DFT results

According to GGA-PBEsol, a neutral Zn vacancy (site 1 of 7) in HgZn7S6Te2 (P3m1) (48-atom cell, from the pure elements) has an energy of formation of 1.91 eV.
At the r²SCAN level, a neutral missing Th atom in ThRu3B2 (P6/mmm, hexagonal) (relative to the pure elements, supercell of 36 atoms) shows an energy of formation of 3.11 eV.
At the SevenNet-l3i5+D3(BJ) (machine-learned potential) level, neutral Zn on the Ti site in Zn2Ti3O8 (R-3m, rhombohedral) (relative to the pure elements, supercell of 26 atoms) shows an energy of formation of 8.01 eV.
According to PBE+D3(BJ), a neutral missing S atom (next to 3 W) in TaWS4 (P-6m2, hexagonal) (relative to the pure elements, supercell of 24 atoms) has an energy of formation of 3.80 eV.
According to GGA-PBE, neutral Sc on the Ga site in Sc2GaAlO6 (R3, rhombohedral) (relative to the pure elements, supercell of 40 atoms) has an energy of formation of -4.15 eV.
According to GGA-PBE, a neutral missing O atom (next to 3 Sn) in ordered Sn0.75Si0.25O2 (Cmmm, orthorhombic) (relative to the pure elements, supercell of 24 atoms) has an energy of formation of 3.90 eV.
According to GGA-PBE, a neutral missing Ir atom in calcium iridate (Cmcm, orthorhombic) (relative to the pure elements, supercell of 30 atoms) (remark: doubtful) has an energy of formation of 2.18 eV.
According to GGA-PBEsol, neutral Ge on the Pt site (next to 2 Ge, 6 Pt and 2 Si) in ordered Pt2Ge0.25Si0.75 (C2/m, monoclinic) (relative to the pure elements, supercell of 24 atoms) has an energy of formation of 2.28 eV.
According to GGA-PBEsol, a neutral Pt vacancy (site 1 of 4) in ZrMoPt4Si6 (Pm) (24-atom cell, from the pure elements) has an energy of formation of 3.02 eV.
According to GGA-PBEsol, a neutral missing Br atom in ordered CuI0.25Br0.75 (P-43m, cubic) (relative to the pure elements, supercell of 32 atoms) (remark: doubtful) has an energy of formation of 2.04 eV.
According to GGA-PBE, neutral In on the Ga site (site 2 of 4) in ordered In0.2Ga0.8As (Cm, monoclinic) (relative to the pure elements, supercell of 30 atoms) (remark: doubtful) has an energy of formation of 0.25 eV.
According to PBEsol+D3(BJ), a neutral O vacancy in Rb3AuO2 (R-3c) (24-atom cell, from the pure elements) (remark: doubtful: it includes the strain energy of another functional's geometry) has an energy of formation of 3.76 eV.
According to PET-OMat-S (machine-learned potential), neutral Pt on the Ti site (site 2 of 4) in TiPtSi2 (Pm, monoclinic) (relative to the pure elements, supercell of 32 atoms) has an energy of formation of -0.63 eV.
At the PET-OMat-S (machine-learned potential) level, a neutral missing Hf atom in ordered Hf0.25Ti0.75N (P4/mmm, tetragonal) (relative to the pure elements, supercell of 32 atoms) shows an energy of formation of 3.45 eV.
At the GGA-PBE level, a neutral missing O atom (next to 2 Hf and 1 Ir) in HfRu2IrO8 (Pmmm, orthorhombic) (relative to the pure elements, supercell of 24 atoms) shows an energy of formation of 4.12 eV.
According to PET-OMat-S (machine-learned potential), a neutral missing S atom in β-potassium bismuth sulfide (relative to the pure elements, supercell of 28 atoms) has an energy of formation of 2.26 eV.
At the r²SCAN level, a neutral Ni-on-Si antisite in Co3NiSi8 (Pm-3m) (24-atom cell, from the pure elements) shows an energy of formation of 1.23 eV.
At the GGA-PBE level, a neutral missing Sb atom in In3P2Sb (P3m1, trigonal) (relative to the pure elements, supercell of 24 atoms) (remark: doubtful: it includes the strain energy of another functional's geometry) shows an energy of formation of 1.02 eV.
At the MACE-MPA-0+D3(BJ) (machine-learned potential) level, a neutral missing O atom (site 3 of 4) in ordered Ge0.75Si0.25O2 (P2, monoclinic) (relative to the pure elements, supercell of 24 atoms) shows an energy of formation of 4.79 eV.
At the PET-OMat-S (machine-learned potential) level, a neutral native N interstitial in GeSi2N4 (P21/m, monoclinic) (relative to the pure elements, supercell of 28 atoms) shows an energy of formation of 4.96 eV.
According to PET-MAD-S 1.6 (machine-learned potential), the neutral F interstitial in hexagonal tungsten disilicide (P6222, hexagonal) (tungsten-rich, 27 atoms/cell) has an energy of formation of 2.72 eV.
At the r²SCAN level, a neutral missing S atom in tricobalt tetrasulfide (I41/amd, tetragonal) (cobalt-rich, 28 atoms/cell) (remark: doubtful: it includes the strain energy of another functional's geometry) shows an energy of formation of 0.96 eV.
At the revPBE level, neutral Al on the In site in AlInO3 (R32, rhombohedral) (relative to the pure elements, supercell of 40 atoms) (remark: doubtful: it includes the strain energy of another functional's geometry) shows an energy of formation of -3.76 eV.
According to MACE-MPA-0 (machine-learned potential), the neutral O interstitial in TiSiC2 (P3m1, trigonal) (relative to the pure elements, supercell of 36 atoms) has an energy of formation of -1.47 eV.
At the PBE+D3(BJ) level, a neutral missing W atom in NbWS4 (P-6m2, hexagonal) (relative to the pure elements, supercell of 24 atoms) shows an energy of formation of 6.32 eV.
At the LDA level, a neutral Hg interstitial in KHg2 (Imma) (24-atom cell, K-rich) (remark: doubtful: it includes the strain energy of another functional's geometry) shows an energy of formation of 0.52 eV.
At the PET-OMat-S (machine-learned potential) level, a neutral Ni-on-Si antisite in Ni2Si (Pnma) (24-atom cell, Ni-rich) shows an energy of formation of 0.12 eV.
According to MACE-MPA-0 (machine-learned potential), a neutral missing Ge atom (site 1 of 4) in ordered Si0.5Ge0.5 (P1, triclinic) (germanium-rich, 32 atoms/cell) has an energy of formation of 2.41 eV.
According to PET-OMat-S (machine-learned potential), the neutral H interstitial in K6Si2O7 (P21/c, monoclinic) (relative to the pure elements, supercell of 30 atoms) has an energy of formation of 1.48 eV.
At the LDA level, a neutral missing In atom (next to 1 As and 3 Sb) in In2AlAsSb2 (P3m1, trigonal) (biaxial ε∥ = +2%, (0001) plane in the ordered lattice's basis, cell size 24 atoms, μi at pure-element values) (remark: doubtful: it includes the strain energy of another functional's geometry) shows an energy of formation of 2.67 eV.
At the GGA-PBEsol level, a neutral missing Na atom in NaCdSb (Pnma, orthorhombic) (relative to the pure elements, supercell of 24 atoms) shows an energy of formation of 1.35 eV.
According to TPSS, neutral As on the Sn site in cadmium tin arsenide (R-3m, rhombohedral) (relative to the pure elements, supercell of 28 atoms) (remark: doubtful: it includes the strain energy of another functional's geometry) has an energy of formation of 0.59 eV.